Fr4AgBr3 (Cmmm) | HSE | calculated least direct gap 2.64 eV | calculated band gap with spin-orbit coupling 2.31 eV | calculated least direct gap with spin-orbit coupling 2.60 eV